the study of doping limits (r2SCAN, against HSE06's band edges) gives CsRbSn2O3 in R-3m a p-type doping limit relative to the valence band maximum of -0.80 eV.
the study of doping limits (r2SCAN+rVV10, against HSE06's band edges) predicts that HfP2S6 in P42/m has a p-type doping limit relative to the valence band maximum of 0.03 eV.
the study of doping limits (r2SCAN, against HSE06's band edges) predicts that CsYTe2 (cesium yttrium telluride) in R-3m, #166 has a p-type doping limit relative to the valence band maximum of -0.50 eV, a depth of the n-type pinning level below the bottom of the conduction band of -0.80 eV and a larger of the n-type and p-type doping limits of -0.50 eV.
the study of doping limits (r2SCAN, against HSE06's band edges) predicts that Zn2Au3TaO6 (zinc gold tantalum oxide) in C2/m, #12 has a p-type doping limit relative to the valence band maximum of -0.52 eV and a depth of the n-type pinning level below the bottom of the conduction band of 1.77 eV.
the study of doping limits (r2SCAN+rVV10, against HSE06's band edges) gives Cd1 Ge2 Li4 S6 Te1 in Cc, #9 a p-type doping limit relative to the valence band maximum of 1.26 eV, a depth of the n-type pinning level below the bottom of the conduction band of 1.51 eV and a lower of the n-type and p-type doping limits of 1.26 eV.
the study of doping limits (r2SCAN, against HSE06's band edges) gives indium antimonate in P2/c, #13 a p-type doping limit relative to the valence band maximum of 1.95 eV and a depth of the n-type pinning level below the bottom of the conduction band of -1.25 eV.
the study of doping limits (r2SCAN+rVV10, against HSE06's band edges) predicts that KAgCuNbSe4 in Ama2 has a p-type doping limit relative to the valence band maximum of 0.10 eV, a depth of the n-type pinning level below the bottom of the conduction band of 0.97 eV and a lower of the n-type and p-type doping limits of 0.10 eV.
the study of doping limits (r2SCAN+rVV10, against HSE06's band edges) gives B5C2N5 in P-1 a p-type doping limit relative to the valence band maximum of -1.46 eV, a depth of the n-type pinning level below the bottom of the conduction band of -0.75 eV and a larger of the n-type and p-type doping limits of -0.75 eV.
the study of doping limits (r2SCAN+rVV10, against HSE06's band edges) predicts that ordered GaTe0.25S0.75 in P63/mmc, #194 has a p-type doping limit relative to the valence band maximum of -0.54 eV, a depth of the n-type pinning level below the bottom of the conduction band of -0.17 eV and a larger of the n-type and p-type doping limits of -0.17 eV.
the study of doping limits (r2SCAN+rVV10, against HSE06's band edges) gives As2 P9 in C2/c, #15 a p-type doping limit relative to the valence band maximum of -0.04 eV and a depth of the n-type pinning level below the bottom of the conduction band of -0.17 eV.
the study of doping limits (r2SCAN+rVV10, against HSE06's band edges) gives InGaTe2 in Pbca a p-type doping limit relative to the valence band maximum of -0.87 eV and a depth of the n-type pinning level below the bottom of the conduction band of -0.08 eV.
the study of doping limits (r2SCAN+rVV10, against HSE06's band edges) gives Pb2PtSn3O12 (lead platinum tin oxide) in Cmmm, #65 a p-type doping limit relative to the valence band maximum of -0.29 eV and a depth of the n-type pinning level below the bottom of the conduction band of -1.52 eV.
the study of doping limits (r2SCAN+rVV10, against HSE06's band edges) predicts that MgHg2CdTe4 in I-42m has a p-type doping limit relative to the valence band maximum of 0.04 eV and a depth of the n-type pinning level below the bottom of the conduction band of -0.08 eV.
the study of doping limits (r2SCAN+rVV10, against HSE06's band edges) gives Mo1 S1 Te1 in Pnnm, #58 a p-type doping limit relative to the valence band maximum of -0.76 eV and a depth of the n-type pinning level below the bottom of the conduction band of -1.05 eV.
the study of doping limits (r2SCAN, against HSE06's band edges) gives N11 Si6 Y3 in P4bm, #100 a p-type doping limit relative to the valence band maximum of 1.15 eV and a depth of the n-type pinning level below the bottom of the conduction band of 0.78 eV.
the study of doping limits (r2SCAN, against HSE06's band edges) predicts that NaInSeS in R3m has a p-type doping limit relative to the valence band maximum of 0.33 eV, a depth of the n-type pinning level below the bottom of the conduction band of 0.09 eV and a larger of the n-type and p-type doping limits of 0.33 eV.